Simulation summary

crystal, symmetry, system, method, yellowness b*, chroma C*, share of sunlight that a flat surface absorbs [%], transmittance of daylight through a film 200 nm thick [%], width of the hyperbolic range of photon energy [eV], contrast of the reflectance between polarisations at 555 nm [points]
tetragonal ordered PdIn0.5Al0.5, P4/mmm, "wavelength: 555, thickness: 200", DFT-PBEsol, 1, 3, 34, 0.00, 0.00, 15